Calculated properties

Calculations on the Zn_Si–F_i pair in c-Si (defect charge +1, C1 point symmetry) with DFT-r2SCAN yield a bond length F-Si (at the defect, 64-site cell, one k-point) of 1.643 Å and a net spin moment of 2 μB.